First-principles data

compound & case & theory & remark & LUMO level of the upper half of the slab relative to vacuum [eV] \\
\hline
initially bare amorphous InGaZnO4, after adsorbing 6.0 HBr per nm² & 1.16 nm² cell & HSE06//r2SCAN+rVV10 & a rebuilt layer, which a real surface needn't reach; one patch of a glass that a learned potential made & -5.15 \\